MnNiF₆(11-20) slab (space group R-3), slab thickness = 9.9 Å by PBEsol+DMFT → largest lasting moment of a d shell in the paramagnet 2.958 μB, largest instantaneous moment of a d shell 3.079 μB
inverse Heusler Mn₂CoGa, substitutional Rh on the Co site (RhCo), 1-in-8 replacement by PBEsol+DMFT → largest lasting moment of a d shell in the paramagnet 2.687 μB, largest instantaneous moment of a d shell 3.054 μB
MgTiCu₄ (space group P4/mmm) by PBEsol+DMFT → largest lasting moment of a d shell in the paramagnet 0.411 μB, largest instantaneous moment of a d shell 1.695 μB
KMo₂O₂Cl₇ (space group C2/c) by PBEsol+DMFT → largest lasting moment of a d shell in the paramagnet 0.919 μB, largest instantaneous moment of a d shell 1.732 μB
Zn₃V₂O₈ (space group Cmce) by PBEsol+DMFT → largest lasting moment of a d shell in the paramagnet 0.000 μB, largest instantaneous moment of a d shell 1.478 μB
1T-VSe₂ (space group P-3m1) by PBEsol+DMFT → largest lasting moment of a d shell in the paramagnet 0.627 μB, largest instantaneous moment of a d shell 1.929 μB, mass enhancement of the quasiparticles 1.617
K₂MnH₆(110) slab (space group Fm-3m), slab thickness = 8.6 Å by PBEsol+DMFT → largest lasting moment of a d shell in the paramagnet 3.275 μB, largest instantaneous moment of a d shell 3.437 μB
Cu₂ZnGeTe₄ (space group I-4), substitutional Co on the Zn site (CoZn), 1-in-4 replacement by PBEsol+DMFT → largest lasting moment of a d shell in the paramagnet 2.804 μB, largest instantaneous moment of a d shell 2.866 μB
Sr₃Ag₂Fe₂O₅S₂ (space group I4/mmm), neutral Fe vacancy defect (VFe), 28-atom simulation cell by PBEsol+DMFT (remark: not the ground state) → largest lasting moment of a d shell in the paramagnet 4.074 μB, largest instantaneous moment of a d shell 4.187 μB
Fe₂Rh₅AuAl₄ (space group I4/mmm) by PBEsol+DMFT → largest lasting moment of a d shell in the paramagnet 2.843 μB, largest instantaneous moment of a d shell 2.996 μB
V2Ru (space group P-3m1), (10-10) surface, 10.7 Å film by PBEsol+DMFT → largest lasting moment of a d shell in the paramagnet 0.492 μB, largest instantaneous moment of a d shell 1.998 μB, mass enhancement of the quasiparticles 1.335
SrRhBi (space group P2₁/m) by PBEsol+DMFT → largest lasting moment of a d shell in the paramagnet 0.066 μB, largest instantaneous moment of a d shell 1.080 μB, mass enhancement of the quasiparticles 1.087
K₂LaRuO₆ (space group Fm-3m) by PBEsol+DMFT → largest lasting moment of a d shell in the paramagnet 0.500 μB, largest instantaneous moment of a d shell 1.760 μB
Sr₂RuTlO₆ (space group C2/m) by PBEsol+DMFT (remark: not the ground state) → largest lasting moment of a d shell in the paramagnet 2.409 μB, largest instantaneous moment of a d shell 2.721 μB
Ti₂V₃Cu (space group R-3m) by PBEsol+DMFT → largest lasting moment of a d shell in the paramagnet 0.239 μB, largest instantaneous moment of a d shell 1.930 μB, mass enhancement of the quasiparticles 1.287
ZrCu₆Ga₆ (space group Immm), substitutional Mn on the Cu site (MnCu) (site 1 of 2), 8.33% Mn-doped by PBEsol+DMFT → largest lasting moment of a d shell in the paramagnet 3.021 μB, largest instantaneous moment of a d shell 3.279 μB
chalcopyrite MgGeAs₂, substitutional Ru on the Mg site (RuMg), 1-in-10 replacement by PBEsol+DMFT → largest lasting moment of a d shell in the paramagnet 0.518 μB, largest instantaneous moment of a d shell 1.475 μB
Li₂CdCoN₂ (space group Cm) by PBEsol+DMFT → largest lasting moment of a d shell in the paramagnet 0.484 μB, largest instantaneous moment of a d shell 1.689 μB, mass enhancement of the quasiparticles 1.493
LaCoSb₂(100) slab (space group P4/nmm), slab thickness = 8.7 Å by PBEsol+DMFT → largest lasting moment of a d shell in the paramagnet 0.579 μB, largest instantaneous moment of a d shell 1.473 μB, mass enhancement of the quasiparticles 1.730
TiAu3Zn2 (space group P4/mmm), Li substituting for Zn, 1 in 8 by PBEsol+DMFT → largest lasting moment of a d shell in the paramagnet 0.627 μB, largest instantaneous moment of a d shell 1.749 μB
MgZrCo₄ (space group F-43m) by PBEsol+DMFT → largest lasting moment of a d shell in the paramagnet 0.406 μB, largest instantaneous moment of a d shell 1.487 μB
L10 NiPt (space group P4/mmm), substitutional Ga on the Pt site (GaPt), 1-in-16 replacement by PBEsol+DMFT → largest lasting moment of a d shell in the paramagnet 0.297 μB, largest instantaneous moment of a d shell 1.062 μB
CoPtNi₂(100) slab (space group I-4m2), slab thickness = 5.4 Å by PBEsol+DMFT → largest lasting moment of a d shell in the paramagnet 1.819 μB, largest instantaneous moment of a d shell 1.965 μB
CuAl2-type Fe₂B, substitutional O on the B site (OB), 12.5% O-doped by PBEsol+DMFT → largest lasting moment of a d shell in the paramagnet 1.716 μB, largest instantaneous moment of a d shell 2.337 μB
WMoCrC₃ (space group P-6), substitutional Ti on the Cr site (TiCr), 1-in-6 replacement by PBEsol+DMFT → largest lasting moment of a d shell in the paramagnet 0.156 μB, largest instantaneous moment of a d shell 1.855 μB
V₄W₅(100) slab (space group I4/mmm), slab thickness = 9.2 Å by PBEsol+DMFT → largest lasting moment of a d shell in the paramagnet 1.347 μB, largest instantaneous moment of a d shell 2.298 μB, mass enhancement of the quasiparticles 1.813
FeAs₂O (space group Pmc2₁) by PBEsol+DMFT → largest lasting moment of a d shell in the paramagnet 3.764 μB, largest instantaneous moment of a d shell 3.805 μB
Hf₂Zr₂VN₅ (space group C2/m) by PBEsol+DMFT → largest lasting moment of a d shell in the paramagnet 1.487 μB, largest instantaneous moment of a d shell 2.193 μB, mass enhancement of the quasiparticles 2.889
FeF₂(110) slab (space group C2/m), slab thickness = 9.2 Å by PBEsol+DMFT (remark: not the ground state) → largest lasting moment of a d shell in the paramagnet 3.918 μB, largest instantaneous moment of a d shell 3.930 μB
Co₆NiCu₃ (space group P3m1), substitutional Mn on the Cu site (MnCu) (site 2 of 3), 16.7% Mn-doped by PBEsol+DMFT → largest lasting moment of a d shell in the paramagnet 0.919 μB, largest instantaneous moment of a d shell 2.125 μB
WC-type NbN (space group P-6m2), Li substituting for Nb, 1 in 18 by PBEsol+DMFT → largest lasting moment of a d shell in the paramagnet 0.107 μB, largest instantaneous moment of a d shell 1.579 μB
Hf₄Ta₃NbN₄ (space group I4mm) by PBEsol+DMFT → largest lasting moment of a d shell in the paramagnet 0.098 μB, largest instantaneous moment of a d shell 1.697 μB, mass enhancement of the quasiparticles 1.018